{"formula": "MgIn2SiN4", "sg": "Pc, monoclinic", "xc": "r²SCAN", "mean atomic volume [A^3/atom]": 12.9}
{"formula": "RbSbO3", "sg": "R-3, rhombohedral", "xc": "diffusion Monte Carlo on cohesion (with LDA's fixed nodes)", "cohesive energy E_coh from diffusion quantum Monte Carlo [eV atom⁻¹]": 4.20}
{"formula": "NbVS4", "sg": "Pmmn, orthorhombic", "xc": "r2SCAN+rVV10", "bulk modulus B [GPa]": 47}
{"formula": "CoNb8Si2Te8", "sg": "Pccm", "xc": "r2SCAN+rVV10", "mean atomic volume [A^3/atom]": 24.7}